First-principles data

Si(100)-(2×1) slab, one OH plus one H per dimer, every OH on the same row side, etch step (*Si)2(*SiH)Si(OH) + HF(g) + HF(g) → (*Si)2SiF(OH) + *SiH2 + HF(g) (HF breaking the Si-Si dimer bond, with a second HF as the proton's relay), 1.18 nm² surface cell
functional: r2SCAN+rVV10
remark: this method missed its lab check on barriers; a higher saddle may lie on the way; the surface is metastable, as it has a lower form
ΔE‡ relative to the adsorbed state: 1.93 eV
transition state energy with respect to the separated reactants: 0.44 eV
Ea,rev (from the adsorbed products): 2.43 eV

α-cristobalite SiO2(101) with 4.9 single silanols per nm², etch step H(g) → H (on the site's own Si), with the surface's Si-C parted (the first reaction of H• near the Si-O back bond of (*CH2)2(*O)SiF; CH2 in place of two of the site's O neighbours), 1.63 nm² cell
functional: RPBE//r2SCAN+rVV10
remark: r2SCAN+rVV10 missed its lab check on barriers; another bond may react more easily; semilocal DFT tends to lower or remove radicals' barriers
intrinsic activation barrier (referenced to the adsorbed reactants): 0.73 eV
TS energy relative to isolated reactants: 0.71 eV
energy barrier for the reverse reaction: 0.32 eV

otherwise H-passivated Ge(001)-2×1 surface, reaction PHC(CH3)3* → PH2* + CH2C(CH3)2(g) (β-hydride elimination; the group's β H atom goes to the P atom that bore the alkyl) at the two atoms of one dimer (Ge-PHC(CH3)3 and Ge-H), 2.56 nm² surface cell
functional: r2SCAN+rVV10
remark: not checked against measurements; a lower path may exist; its electronic state is in doubt
Ea: 2.57 eV
activation energy of the reverse reaction starting from the adsorbed products: 1.52 eV

amorphous Si3N4 with 4.3 F and 4.3 NH per nm², etch step (*N)2SiF2 + ClF3(g) → (*N)SiF3 + *N(ClF2) (ClF3 breaking the Si-N back bond; once the site has reacted with 1 HF), at the Si that starts bonded to F at 1.58, F at 1.58, N at 1.72 and N at 1.74 Å, whose 1.72 Å bond breaks, 1.16 nm² cell
functional: rev-vdW-DF2//r2SCAN+rVV10
remark: r2SCAN+rVV10 missed its lab check on barriers; a lower path may exist; its edge-sharing tetrahedra may be unusually reactive; one patch of a glass that a learned potential made; one site of one small amorphous model; the surface is metastable, as it has a lower form
intrinsic activation barrier (referenced to the adsorbed reactants): 0.77 eV
TS energy relative to isolated reactants: 0.12 eV
energy barrier for the reverse reaction: 2.11 eV
overall Ea (max. rise from any state to a later state): 0.77 eV